Computed values

* NbPt2Sn2 in R3m: r2SCAN meta-GGA volume 23.7 Å³/atom
* LiCoP2Se6 in R3: r²SCAN+rVV10 highest vibration at Γ, without the longitudinal shift 521 cm⁻¹, frequency of the strongest infrared line 292 cm⁻¹, share of the strongest infrared line in the strength of all 38 %, strength of the strongest infrared line 627 km/mol per formula unit, strength per volume of all the infrared lines 7.58 km/mol per Å³
* Ag2InGaS4 in I-4: Boltzmann equation in r²SCAN mean lattice thermal conductivity at 300 K by the Boltzmann equation in r2SCAN 0.78 W/(m K), ratio of the best direction's lattice thermal conductivity to the worst's at 300 K by the Boltzmann equation in r2SCAN 1.08, lattice thermal conductivity in its worst direction at 300 K by the Boltzmann equation in r2SCAN 0.74 W/(m K)
* Nb3C2S2 in P-3m1: r2SCAN meta-GGA magnetic moment 0.00 μB/atom
* Tl2Te2Se in Pnma: r2SCAN meta-GGA (remark: without LO-TO splitting) highest zone-center phonon 196 cm-1
* PbPdSi(P2O7)2 in P21/m: r²SCAN+rVV10 density 4.67 g/cm³, energy above competing phases -7 meV/atom, cohesive energy 5.41 eV/atom
* Mg2Rh5GaB2 in P4/mbm: r2SCAN meta-GGA density 8.57 g/cm³, energy above competing phases -81 meV/atom, cohesive energy 5.29 eV/atom, states at Fermi level 0.25 per eV per atom
* PtGeTe in Pca21: HSE06 hybrid DFT calculated least direct gap 0.81 eV
* Cs2SrTa2O7 in C2/c: r2SCAN meta-GGA density 5.48 g/cm³, energy above competing phases 110 meV/atom, cohesive energy 6.10 eV/atom
* Sr3Ca2SnS6 in Cmcm: r2SCAN meta-GGA density 3.52 g/cm³, energy above competing phases 47 meV/atom, cohesive energy 4.63 eV/atom
* LaTeCl in P4/nmm: r²SCAN, of the electrons alone, at long wavelengths refractive index 2.726, birefringence 0.236
* rock salt hafnium monocarbide in Fm-3m: r2SCAN meta-GGA phonon-limited resistivity at 300 K along the best direction in r2SCAN 12.98 μΩ cm, ratio of the highest to the lowest resistivity by direction in r2SCAN 1, phonon-limited resistivity at 77 K by Ziman's formula in r2SCAN 0.96 μΩ cm, rise of the phonon-limited resistivity with temperature at 300 K in r2SCAN 0.51 % per K, Drude lifetime of the electrons at 300 K in r2SCAN 27.9 fs, plasma energy in r2SCAN 3.67 eV
* AgMgF3 in R-3: r2SCAN meta-GGA electronic permittivity by r2SCAN 2.43
* SrSnGeSe4 in P21: r²SCAN+rVV10 magnetic moment 0.00 μB/atom
* NaAgSc2O4 in P-3m1, temperature: 300: Boltzmann equation in PET-MAD (on a structure that the potential relaxed and DFT didn't) free path beyond which half of the heat is carried at 300 K by the Boltzmann equation in a learned potential 20.7 nm
* manganese diselenide in Pnnm: r²SCAN+rVV10 largest atomic moment 4.27 μB, magnetisation 0.00 T, lead of parallel spins over the best other order -40 meV per magnetic atom [lab value: MnSe2 (P-3m1): saturation moment per atom = 1.3 μB (monolayer, film, approximate, MBE-grown on GaSe-seeded GaAs); MnSe2 (pyrite, Pa-3): ordered moment = 5 μB (for Mn)]
* LaMo6Se8 in R-3: r²SCAN+rVV10, from the Fermi surface mean plasma frequency 1.12 eV
* Li2CdBr4 in Pmn21: r²SCAN+rVV10 formation energy -1.39 eV/atom
* CsCl-type nickel monoaluminide: DFT (PBEsol) resistivity at 300 K of a square wire 8 nm wide 15.2 μΩ cm, product of density and phonon-limited resistivity at 300 K 33.6 μΩ cm g/cm³
* NaScTi2O6 in Pmn21: HSE06 hybrid DFT volume 10.3 Å³/atom
* rubidium molybdenyl iodate in Pna21: r2SCAN meta-GGA formation energy -1.50 eV/atom
* Tl2HfS3 in P21/m: r²SCAN+rVV10 formation energy -1.17 eV/atom
* Sr2ZnGaS in R3m: r2SCAN meta-GGA formation energy -1.19 eV/atom
* ScMo2GaB4 in P-6m2: r2SCAN meta-GGA volume 10.9 Å³/atom
* LiBeVO4 in Cmcm: HSE06 hybrid DFT calculated band gap 4.52 eV
* LiScSe2 in Pmmn: r2SCAN meta-GGA formation energy -1.80 eV/atom
* Rb2ScInF6 in Fm-3m: r²SCAN+rVV10 density 3.91 g/cm³, cohesive energy 4.67 eV/atom
* LiPaP2 in Pbcn: r2SCAN meta-GGA calculated band gap 0.58 eV
* LiNiRhGe in F-43m: DFT (PBEsol) resistivity at 300 K of a square wire 8 nm wide 28.5 μΩ cm
* ScZr3Ni2 in Cmmm: r2SCAN meta-GGA volume 18.4 Å³/atom
* Ca2YOF5 in P3m1: r2SCAN meta-GGA magnetic moment 0.00 μB/atom
* Tm2CdGe2 in P4/mbm: r2SCAN meta-GGA (remark: 4f moments left out) magnetic moment 0.00 μB/atom